DFT results

According to RPBE on r2SCAN geometries, Pdᵢ in ZrC (Fm-3m) (remark: not checked against measurements; it pushes an atom of C off its site) has a Pd defect formation energy (reference: elemental bulk Pd) of 5.67 eV.
According to LC-ωPBE-D3(BJ)/SMD//B3LYP-D4, the Si–O cleavage reaction Si(CH₃)(OH)₂–OSi(OH)₃ + 2 HF in water (cluster model of low-k OSG) (3 extra explicit H2O, [preassociated etchant] = 1 M, associative mechanism) (remark: this method missed its lab check) has a ΔG‡ at 25 °C (maximum rise in G from the reactants or any prior minimum) of 70.1 kJ/mol and a log₁₀(k_TST/s⁻¹) per bond (25 °C, [preassociated etchant] = 1 M) of 0.5.
At the rev-vdW-DF2 level, I elimination from adsorbed SiIOCH₃ to adsorbed SiOCH₃ on Si-terminated ZrSi₂(021) (lattice axes c < a < b) (remark: this method missed its lab check) shows an activation energy (E_a) relative to the adsorbed reactant state of 0.18 eV.
According to r2SCAN on HSE06 geometries, the N_O-Ca_Zr associate in monoclinic ZrO₂ (charge +2, spin 1/2, on the O site with 3 Zr at a mean 2.09 Å, about C1 symmetry, nucleus: N with 2 O at 1.33 to 1.37 Å, 2 Zr at 2.48 to 2.58 Å and 1 Ca at 2.94 Å, part of the defect and with the most spin) (remark: in a test radical the isotropic part was over 25% off the all-electron value) has a ¹⁴N isotropic hyperfine coupling constant of 57.0 MHz and a ¹⁴N anisotropic hyperfine constant b (A∥ = a + 2b) of 40.1 MHz.
At the ωB97M-V//r2SCAN+rVV10 level, the reaction GaCl3(CO)* + 3 H* (on O) → Ga vacancy holding 3 H + GaCl3(CO)(g) at a top Ga atom (originally bonded to 3 O) on bare β-Ga2O3(010) (1.37 nm² cell) (remark: not checked against measurements; a state may be metastable; the surface is metastable, as it has a lower form) shows a desorption energy (E_des) of the etch product of 3.16 eV.
At the r2SCAN+rVV10 level, Ta(NMe2)5 adsorbed on bare In0.5Ga0.5As(110) (adsorbed without dissociation, 0.51/nm²) (remark: the alloy is an ordered stand-in) shows a closest bonding distance of adsorbate Ta to surface As of 3.06 Å, a closest bonding distance of adsorbate N to surface In of 2.25 Å, a largest change in Ta-N bond length on adsorption of 0.293 Å and a largest change in C-N bond length on adsorption of 0.030 Å.
According to r2SCAN+rVV10, SiHCl₃ adsorbed on a bare InP(110) slab (adsorbed without dissociation, 0.68/nm²) (remark: at best metastable, as a reacted form is lower in r2SCAN+rVV10) has an E_def(surface) of 0.51 eV, an energy cost of distorting the adsorbate from its free geometry to its adsorbed geometry of 3.04 eV, an interaction term of the adsorption energy, with adsorbate and surface in their deformed geometries of -4.12 eV, a change in nonlocal dispersion energy on adsorption of -0.40 eV, a ΔE_ZPE on adsorption of 0.02 eV and a maximum adsorbate vibrational wavenumber (harmonic approximation) of 2059 cm^-1.
According to DD-RSH-CAM, Sr_Nb in zeta-Nb₂O₅ has a zero-phonon line for electron capture in charge state 0 of 2.45 eV, a reorganisation energy λ for electron capture by a centre of charge 0 of 1.49 eV, a mean phonon energy E_ph for capture of an electron by the 0 charge state of 94 meV, a HR factor S, lower limit (e⁻ capture, charge state 0) of 15.9, a classical energy barrier to non-radiative electron capture by the defect in charge state 0 of 0.15 eV and an emission peak energy for radiative electron capture in charge state 0 of 0.96 eV.
At the DFT (r2SCAN) level, the P_Si-P_C associate in 4H-SiC (P6₃mc) (4H polytype, charge 0, Cs symmetry, atom: the defect's P, with 3 C, 1 P and 3 Si as neighbours) shows a highest single-atom vibrational wavenumber with all other atoms frozen of 522 cm^-1, an Einstein wavenumber along the intermediate principal axis (all other atoms fixed) of 520 cm^-1 and an Einstein-oscillator wavenumber ν̃_E for one atom vibrating along its axis of smallest force constant in an otherwise rigid lattice of 336 cm^-1.
According to PW6B95-D3(BJ)//ωB97X-D3(BJ) (ωB97X-V for some structures), the gas-phase reaction MoOCl4 + Si(CH3)(OSiH3)3 → Mo(OSi(OSiH3)3)(CH3)Cl4 (second reactant: a molecular model of a methyl; surface modeled: a low-k organosilicate) (remark: not checked against measurements; a lower saddle may exist) has a H(TS) − H(separated reactants) at 298 K on the singlet (S = 0) surface of 190.2 kJ/mol.
At the r2SCAN+rVV10 level, a polar o-phase (Pca21) Hf₀.₅Zr₀.₅O₂ (001) layer between two grounded Si-terminated CoSi₂ (001) contacts (8 cation planes thick, ordered alloy, fluorite-type CoSi2 strained to fit the film, abrupt single-domain model, polarization counted from cubic fluorite, with 1/2 F added for each outermost cation at its top interface, polarized toward the top interface, at the interface that the polarization points away from) (remark: not checked against measurements; the electrode is strained by up to 5.1%) shows a number of contacts from film Hf to electrode Si, normalized by interface area of 11.4 per nm², a shortest Hf(film)–Si(electrode) distance of 3.20 Å and an average length of interfacial contacts between Hf atoms of the film and Si atoms of the electrode of 3.32 Å.
According to DFT (PBEsol), Ag diffusion in bulk Ir (remark: the same calculation in r2SCAN missed its lab check) has an E_m of the Ag–vacancy complex on Ir sites of 2.72 eV.
At the transition-state theory with Eckart tunneling on ωB97M-V//ωB97X-D3(BJ) level, the gas-phase protolysis Sn(CH3O)2Cl2 + CH3OH → Sn(CH3O)3Cl + HCl (remark: this method missed its lab check on rates) shows a decadic logarithm of the reaction rate constant in cm³ per molecule per second at 100 °C in the high-pressure limit of -20.6, a decadic logarithm of the reaction rate constant in cm³ per molecule per second at 200 °C in the high-pressure limit of -19.3, a decadic logarithm of the reaction rate constant in cm³ per molecule per second at 300 °C in the high-pressure limit of -18.5 and a decadic logarithm of the reaction rate constant in cm³ per molecule per second at 400 °C in the high-pressure limit of -17.8.
At the RPBE//r2SCAN+rVV10 level, the reaction AlMe2(OiPr) → AlMe(OiPr)* + Me* (dissociative adsorption) on Mo(110) clean surface (1.12 nm² surface cell) (remark: r2SCAN+rVV10 missed its lab check on barriers; a higher saddle may lie on the way; the saddle covers only a later part of the step; the saddle covers only part of the step) shows an energy barrier of the reverse step of 0.23 eV.
At the hybrid DFT (HSE06) level, nitrogen interstitial near the heterointerface of an amorphous Al₂O₃ film on amorphous InGaZn₄O₇ (a-InGaZn₄O₇, 1.7 Å from interface 1, bonding 1 Al + 2 O (charge +3) / 1 O + 3 Zn (charge -1)) (remark: one site in one model; a metastable level; the glass itself may hold the carrier; its depth differs with its charge; this method missed its lab check) shows an ε(+1/0) − E_VBM, a-InGaZn₄O₇ of 2.28 eV, an E_C − E_t (+1/0, a-InGaZn₄O₇) of 0.20 eV, an ε(+1/0) − E_VBM, a-Al₂O₃ of 2.08 eV and an E_C − E_t (+1/0, a-Al₂O₃) of 3.36 eV.
According to DD-RSH-CAM, Fᵢ in C-type Sc₂O₃ (remark: a lower state may be missing; the guest may have taken a host atom's site; a further charge may be stable; this method missed its lab check) has a highest stable charge state of 2 e.